With transition-state theory on r²SCAN+rVV10, we obtain for one Ne atom in amorphous phase of Sc2O3 (at one cell's bottleneck, in a ring of 4 Sc and 4 O atoms, centred 1.92 Å from the nearest atom of the undisturbed glass, closest contact Ne to O 2.16 Å) (remark: not checked against measurements; a learned potential made the glass; uncertain by an order of magnitude or more; a real film may be far more permeable) a log10 of the permeability in mol/(m s Pa) (that cell's, dilute gas, 25 °C) of -50.6, a log10 of the permeability in mol/(m s Pa) (that cell's, dilute gas, 200 °C) of -37.1 and a log10 of the permeability in mol/(m s Pa) (that cell's, dilute gas, 400 °C) of -30.3.
Calculations on one He atom in amorphous SiOₓ with x = 1.75 (modelled as Si40O70) (at one cell's bottleneck, in a ring of 7 Si and 7 O atoms, centred 2.07 Å from the nearest atom of the undisturbed glass, closest contact He to O 2.28 Å) with transition-state theory on r²SCAN+rVV10 (remark: not checked against measurements; the glass is a bond-switching model; uncertain by an order of magnitude or more; a real film may be far more permeable) yield a log10 of the permeability in mol/(m s Pa) (that cell's, dilute gas, 25 °C) of -19.9, a log10 of the permeability in mol/(m s Pa) (that cell's, dilute gas, 200 °C) of -17.5, a log10 of the permeability in mol/(m s Pa) (that cell's, dilute gas, 400 °C) of -16.2 and a log10 of the permeability in mol/(m s Pa) (that cell's, dilute gas, 900 °C) of -14.9.
With transition-state theory on r²SCAN+rVV10, we obtain for one Cl2 molecule in bond-switching model of amorphous SiO2 at normal density (at one cell's bottleneck, in a ring of 7 Si and 7 O atoms, centred 1.94 Å from the nearest atom of the undisturbed glass, closest contact Cl to O 2.66 Å) (remark: not checked against measurements; the glass is a bond-switching model; may hold only below about 10^4 Pa; uncertain by an order of magnitude or more; a real film may be far more permeable) a log10 of the permeability in mol/(m s Pa) (that cell's, dilute gas, 25 °C) of -46.7.
Calculations on one H2O molecule in amorphous Y2Si2O7 (at one cell's bottleneck, centred 1.81 Å from the nearest atom of the undisturbed glass, closest contact H to O 1.35 Å) with transition-state theory on r²SCAN+rVV10 (remark: not checked against measurements; a learned potential made the glass; bonds of the glass change; for the intact gas, which may also react with the glass; the gas reacts beyond the saddle; a lower path may be missing; uncertain by an order of magnitude or more; a real film may be far more permeable) yield a log10 of the permeability in mol/(m s Pa) (that cell's, dilute gas, 200 °C) of -35.1, a log10 of the permeability in mol/(m s Pa) (that cell's, dilute gas, 400 °C) of -29.6 and a log10 of the permeability in mol/(m s Pa) (that cell's, dilute gas, 900 °C) of -23.9.